Simulation summary

[r2SCAN+rVV10] NaBaBSe3 in C2/m: me* at 3° from c = 0.88 m₀, effective electron mass in the b direction = 1.0 m₀, effective electron mass at 3° to the a* axis = 2.9 m₀
[r2SCAN meta-GGA] HfNbMn4 in F-43m: 5d-projected local density of states at the Fermi level per eV per hafnium atom = 0.48, 4d-projected local density of states at the Fermi level per eV per niobium atom = 0.62, 3d-projected local density of states at the Fermi level per eV per manganese atom = 0.37